With DFT (PBE), we obtain for the lanthanum lead tin sulfide La2PbSnS6 (space group I4/m, #87) an electron effective mass of 0.88 electron masses. With DFT-LDA, we obtain for ZnGaS2Cl (space group P2/m) a volume of 19.1 Å³ per atom. Calculations on Lu2CH2 (space group I-4m2, #119) with rev-vdW-DF2 yield an electron effective mass of 1.65 electron masses. With DFT-LDA, we obtain for B2 KI an electron effective mass of 0.27 electron masses. When KI (Fm-3m) is measured, the electron mass is 0.536 m_e (polaron mass, low temperature, cyclotron resonance). With PET-OMat-S (machine-learned potential), we obtain for the barium lanthanum aluminum oxide Ba2LaAl3O9 (space group P-3m1, #164) a volume of 11.9 Å³ per atom. Calculations on HgBa2B2O6 (space group R-3m, #166) with HSE06@PBE yield a calculated smallest direct gap of 3.383 eV. With PET-MAD-S 1.6 (machine-learned potential), we obtain for the barium cadmium fluoride BaCdF4 (space group P4/mmm, #123) (remark: doubtful: the cell is unstable against strain in DFT) an elastic constant C11 of 104.5 GPa, an elastic constant C12 of 57.61 GPa, an elastic constant C13 of 56.54 GPa, an elastic constant C33 of 143.6 GPa and an elastic constant C44 of -25.60 GPa. With PET-MAD-S 1.6+D3(BJ) (machine-learned potential), we obtain for Al2GaNP2 (space group P3m1, #156) a volume of 16.7 Å³ per atom. Calculations on PbSi5C6 (space group P31m, #157) with DFT (PBEsol) yield a volume of 11.4 Å³ per atom. Calculations on L12 Ni3Pt (space group Pm-3m) with DFT (PBE) yield a density of states within about 0.2 eV of the Fermi level of 1.563 states/eV per atom, a spin polarisation near the Fermi level of -73.62 % and a largest spin moment on one atom of 0.732 μB. With DFT (PBEsol), we obtain for CuAuSn6Bi2 (space group C2) a volume of 25.2 Å³ per atom. With DFT (PBEsol), we obtain for the hafnium tin oxide Hf2SnO6 (space group P-3m1, #164) (2.5 GPa) a change in volume of -0.992 %.